Within r2SCAN, anti-CdI2-type Ti2O ([0001]–[1-100] shear strain: +6.75%) is found to have a mean distance to the nearest neighbour of 2.122 Å, a shortest distance from Ti to its first shell of neighbours of 2.122 Å and a longest distance from Ti to its first shell of neighbours of 2.184 Å.

Within HSE06, rhombohedral SrIn2SnO6 [R-3] ((0001) plane strained biaxially by +1%, remaining dimensions unchanged) is found to have a mean distance to the nearest neighbour of 2.155 Å, a shortest distance from Sr to its first shell of neighbours of 2.582 Å and a longest distance from Sr to its first shell of neighbours of 2.582 Å.

hexagonal Pd2Co3In3 [P-62m] (same cell size and shape as Pd2Au3In3) was studied in r2SCAN, where its mean distance to the nearest neighbour equals 2.651 Å and its mean distance from the Co site to its 12 nearest neighbours equals 2.993 Å.

Within r2SCAN, monoclinic NaAlAs [C2/m] (same cell size and shape as NaInAs) is found to have a mean distance to the nearest neighbour of 2.716 Å and a mean distance from the Al site to its 4 nearest neighbours of 2.669 Å.

orthorhombic ordered InTe0.5Se0.5 [Fmmm] ((010) plane strained biaxially by -2.25%, remaining dimensions unchanged) was studied in r2SCAN, where its mean distance to the nearest neighbour equals 2.872 Å, its shortest distance from Se to its first shell of neighbours equals 2.619 Å and its longest distance from Se to its first shell of neighbours equals 2.619 Å.

Cr7Ge [Pm-3] (+2% biaxial strain in the (111) plane, other dimensions held) was studied in r2SCAN (remark: doubtful), where its mean distance to the nearest neighbour equals 2.323 Å and its shortest distance from Cr to its first shell of neighbours equals 2.246 Å.

Within r2SCAN, tetragonal NaCuIn2Se4 [I-42m] (same cell size and shape as AgCuIn2Se4) is found to have a mean distance to the nearest neighbour of 2.486 Å and a mean distance from the Na site to its 4 nearest neighbours of 2.710 Å.

tetragonal CdPb4Se5 [I4/mmm] ((110) plane strained biaxially by +2%, remaining dimensions unchanged) was studied in HSE06, where its mean distance to the nearest neighbour equals 2.866 Å, its shortest distance from Se to its first shell of neighbours equals 2.747 Å and its longest distance from Se to its first shell of neighbours equals 3.480 Å.

Within PBEsol, Cd2Sn2SSeTe2 [R3m] (on the lattice of Sn2Pb2SSeTe2) is found to have a mean distance to the nearest neighbour of 3.022 Å and a mean distance from the Cd site to its 6 nearest neighbours of 3.021 Å.

monoclinic ordered Sn0.5Si0.5O2 [Cc] ([001]–[010] shear strain: +1.5%) was studied in r2SCAN, where its mean distance to the nearest neighbour equals 1.670 Å, its shortest distance from O to its first shell of neighbours equals 1.605 Å and its longest distance from O to its first shell of neighbours equals 1.641 Å.

Within r2SCAN, orthorhombic PdSe2 [Pnnm] (same cell size and shape as NiSe2) is found to have a mean distance to the nearest neighbour of 2.379 Å and a mean distance from the Pd site to its 6 nearest neighbours of 2.477 Å.

Within PBEsol, orthorhombic ZnSiSbP [I212121] (same cell size and shape as ZnSiSbAs) is found to have a mean distance to the nearest neighbour of 2.441 Å and a mean distance from the P site to its 4 nearest neighbours of 2.412 Å.